Task: estimate the HISS result for ZrRhGa [P-62m].
Answer: volume per atom 17 Å³ per atom